First-principles data

r²SCAN + SOC run on SrAgScTe3 (strontium silver scandium telluride) (space group P2_1/m, No. 11), holes in the valence band (remark: The undoped crystal's own electrons and holes change the coefficient by 10 μV/K or more up to 10¹⁸ per cm³ at 600 K and up to 10¹⁹ at 900 K, and the second set's often at heavier doping and lower temperature too. Those values hang on the gap, and on giving electrons and holes the same relaxation time. r2SCAN usually makes a gap too narrow. HSE06 gives these bands a gap of 0.81 eV) finished: largest ratio of power factor to scattering time at 300 K = 3.4 ×10¹⁰ W/(m K² s), largest ratio of power factor to scattering time at 600 K = 11 ×10¹⁰ W/(m K² s), largest ratio of power factor to scattering time at 900 K = 20 ×10¹⁰ W/(m K² s)
r²SCAN + SOC run on Cu2CdGeTe2S2 (space group Fmm2, No. 42), conduction electrons (remark: The undoped crystal's own electrons and holes change the coefficient by 10 μV/K or more up to 10¹⁹ per cm³ at 600 K and up to 10¹⁹ at 900 K, and the second set's often at heavier doping and lower temperature too. Those values hang on the gap, and on giving electrons and holes the same relaxation time. r2SCAN usually makes a gap too narrow. HSE06 gives these bands a gap of 0.72 eV) finished: largest ratio of power factor to scattering time at 300 K = 3.2 ×10¹⁰ W/(m K² s), largest ratio of power factor to scattering time at 600 K = 9.2 ×10¹⁰ W/(m K² s), largest ratio of power factor to scattering time at 900 K = 18 ×10¹⁰ W/(m K² s)
HSE06 + SOC run on GaAl(BO3)2 (space group R-3, No. 148), holes in the valence band finished: largest ratio of power factor to scattering time at 300 K = 21 ×10¹⁰ W/(m K² s), largest ratio of power factor to scattering time at 600 K = 49 ×10¹⁰ W/(m K² s), largest ratio of power factor to scattering time at 900 K = 62 ×10¹⁰ W/(m K² s)
r²SCAN + SOC run on triclinic Mg2B2O5, holes in the valence band (remark: The holes are so heavy that they may hop rather than move in bands, which the calculation assumes) finished: largest ratio of power factor to scattering time at 300 K = 12 ×10¹⁰ W/(m K² s), largest ratio of power factor to scattering time at 600 K = 11 ×10¹⁰ W/(m K² s), largest ratio of power factor to scattering time at 900 K = 11 ×10¹⁰ W/(m K² s)
HSE06 + SOC run on tetragonal rutile SnO2, holes in the valence band finished: largest ratio of power factor to scattering time at 300 K = 4.7 ×10¹⁰ W/(m K² s), largest ratio of power factor to scattering time at 600 K = 14 ×10¹⁰ W/(m K² s), largest ratio of power factor to scattering time at 900 K = 30 ×10¹⁰ W/(m K² s)
HSE06 + SOC run on BaV2O6 (barium vanadium oxide) (space group P-31m, No. 162), conduction electrons finished: largest ratio of power factor to scattering time at 300 K = 21 ×10¹⁰ W/(m K² s), largest ratio of power factor to scattering time at 600 K = 39 ×10¹⁰ W/(m K² s), largest ratio of power factor to scattering time at 900 K = 52 ×10¹⁰ W/(m K² s)
HSE06 + SOC run on Te2O5 (space group P2_1, No. 4), conduction electrons finished: largest ratio of power factor to scattering time at 300 K = 5.8 ×10¹⁰ W/(m K² s), largest ratio of power factor to scattering time at 600 K = 15 ×10¹⁰ W/(m K² s), largest ratio of power factor to scattering time at 900 K = 24 ×10¹⁰ W/(m K² s)
HSE06 + SOC run on ZnInAlTe3Se (space group P1), electrons finished: (S²σ/τ)_max at T = 300 K subject to abs(S) ≥ 100 μV/K = 7.5 ×10¹⁰ W/(m K² s)
HSE06 + SOC run on SrCaMgAsP (space group Cmc2_1, No. 36), conduction electrons finished: (S²σ/τ)_max at T = 600 K subject to abs(S) ≥ 100 μV/K = 10 ×10¹⁰ W/(m K² s), (S²σ/τ)_max at T = 900 K subject to abs(S) ≥ 100 μV/K = 22 ×10¹⁰ W/(m K² s)
r²SCAN + SOC run on SrCaAs2O7 (space group P-1, No. 2), conduction electrons finished: largest ratio of power factor to scattering time at 300 K = 2.9 ×10¹⁰ W/(m K² s), largest ratio of power factor to scattering time at 600 K = 7.8 ×10¹⁰ W/(m K² s), largest ratio of power factor to scattering time at 900 K = 14 ×10¹⁰ W/(m K² s)
r²SCAN + SOC run on CuAu-ordered GaAlAs2 (space group P-4m2, No. 115), conduction electrons finished: (S²σ/τ)_max at T = 300 K subject to abs(S) ≥ 100 μV/K = 4.6 ×10¹⁰ W/(m K² s), (S²σ/τ)_max at T = 600 K subject to abs(S) ≥ 100 μV/K = 29 ×10¹⁰ W/(m K² s)
HSE06 + SOC run on CsLiSO3·2H2O (space group Cm, No. 8), holes in the valence band finished: largest ratio of power factor to scattering time at 300 K = 12 ×10¹⁰ W/(m K² s), largest ratio of power factor to scattering time at 600 K = 16 ×10¹⁰ W/(m K² s), largest ratio of power factor to scattering time at 900 K = 15 ×10¹⁰ W/(m K² s)
HSE06 + SOC run on AgInSeS (space group Cc, No. 9), holes in the valence band finished: largest ratio of power factor to scattering time at 300 K = 9.4 ×10¹⁰ W/(m K² s), largest ratio of power factor to scattering time at 600 K = 31 ×10¹⁰ W/(m K² s), largest ratio of power factor to scattering time at 900 K = 50 ×10¹⁰ W/(m K² s)
r²SCAN + SOC run on LaInPO (space group R-3m, No. 166), conduction electrons finished: largest ratio of power factor to scattering time at 300 K = 12 ×10¹⁰ W/(m K² s), largest ratio of power factor to scattering time at 600 K = 28 ×10¹⁰ W/(m K² s), largest ratio of power factor to scattering time at 900 K = 43 ×10¹⁰ W/(m K² s)
HSE06 + SOC run on SrLa3MgAlO8 (space group Amm2), electrons finished: largest ratio of power factor to scattering time at 300 K = 3.1 ×10¹⁰ W/(m K² s), largest ratio of power factor to scattering time at 600 K = 8.7 ×10¹⁰ W/(m K² s), largest ratio of power factor to scattering time at 900 K = 15 ×10¹⁰ W/(m K² s)
HSE06 + SOC run on MgCdGe2As4 (space group I-4, No. 82), holes in the valence band finished: largest ratio of power factor to scattering time at 300 K = 7.6 ×10¹⁰ W/(m K² s), largest ratio of power factor to scattering time at 600 K = 26 ×10¹⁰ W/(m K² s), largest ratio of power factor to scattering time at 900 K = 48 ×10¹⁰ W/(m K² s)
r²SCAN + SOC run on SrAgAlF6 (strontium silver aluminum fluoride) (space group P-31c, No. 163), holes in the valence band (remark: The holes are so heavy that they may hop rather than move in bands, which the calculation assumes) finished: largest ratio of power factor to scattering time at 300 K = 1.5 ×10¹⁰ W/(m K² s), largest ratio of power factor to scattering time at 600 K = 1.2 ×10¹⁰ W/(m K² s), largest ratio of power factor to scattering time at 900 K = 0.90 ×10¹⁰ W/(m K² s)
r²SCAN + SOC run on Be2Si2AsP3 (space group C2, No. 5), holes in the valence band finished: (S²σ/τ)_max at T = 300 K subject to abs(S) ≥ 100 μV/K = 15 ×10¹⁰ W/(m K² s)
HSE06 + SOC run on alpha-CdCrO4, holes in the valence band finished: (S²σ/τ)_max at T = 300 K subject to abs(S) ≥ 100 μV/K = 4.7 ×10¹⁰ W/(m K² s)
r²SCAN + SOC run on Mo2Sb2O11 (space group R-3m, No. 166), conduction electrons finished: largest ratio of power factor to scattering time at 300 K = 6.7 ×10¹⁰ W/(m K² s), largest ratio of power factor to scattering time at 600 K = 16 ×10¹⁰ W/(m K² s), largest ratio of power factor to scattering time at 900 K = 21 ×10¹⁰ W/(m K² s)
HSE06 run on DyOF (space group R-3m, No. 166), conduction electrons finished: largest ratio of power factor to scattering time at 300 K = 19 ×10¹⁰ W/(m K² s), largest ratio of power factor to scattering time at 600 K = 35 ×10¹⁰ W/(m K² s), largest ratio of power factor to scattering time at 900 K = 49 ×10¹⁰ W/(m K² s)
r²SCAN + SOC run on SrGaAlSe4 (strontium gallium aluminum selenide) (space group P4/nbm, No. 125), conduction electrons finished: largest ratio of power factor to scattering time at 300 K = 4.3 ×10¹⁰ W/(m K² s), largest ratio of power factor to scattering time at 600 K = 15 ×10¹⁰ W/(m K² s), largest ratio of power factor to scattering time at 900 K = 27 ×10¹⁰ W/(m K² s)
HSE06 + SOC run on monoclinic ZrMo2O8 (space group C2/c, No. 15), holes in the valence band finished: largest ratio of power factor to scattering time at 300 K = 14 ×10¹⁰ W/(m K² s), largest ratio of power factor to scattering time at 600 K = 19 ×10¹⁰ W/(m K² s), largest ratio of power factor to scattering time at 900 K = 20 ×10¹⁰ W/(m K² s)
HSE06 + SOC run on Ba-Mg-Sn compound BaMg3Sn2 (space group C2/m, No. 12), conduction electrons finished: largest ratio of power factor to scattering time at 300 K = 0.76 ×10¹⁰ W/(m K² s), largest ratio of power factor to scattering time at 600 K = 0.89 ×10¹⁰ W/(m K² s), largest ratio of power factor to scattering time at 900 K = 0.92 ×10¹⁰ W/(m K² s)